amorphous SiO$_2$ with 4.1 OH per 100 Å² of surface, bis(cyclopentadienyl)ruthenium adsorbed on a full inhibitor layer of butylphosphonic acid (bound by BuPO3H2 + OH* → PC4H10O3* + H2O; 3.4 per nm²), surface cell area 1.45 nm², p = 10 Pa; transition-state theory on rev-vdW-DF2//r2SCAN+rVV10 (remark: not checked against measurements; one patch of a glass that a learned potential made; the slab has a lower form; with estimated vibrations); log10(θ) at adsorption-desorption equilibrium for the intact molecule, 250 °C, reactions ignored -6.2
amorphous HfO2 with 6.7 OH per nm², tetrakis(dimethylamido)hafnium adsorbed on a full inhibitor layer of 1,3-dimethylimidazol-2-ylidene (bound by IMe + H* → C5H9N2*; 0.8 per nm²), 1.19 nm² cell, gas at 10 Pa; transition-state theory on HSE06-D3(BJ)//r2SCAN+rVV10 (remark: not checked against measurements; crowded by its periodic images; one patch of a glass that a learned potential made; with estimated vibrations); log10(θ) at adsorption-desorption equilibrium for the intact molecule, 250 °C, reactions ignored -2.0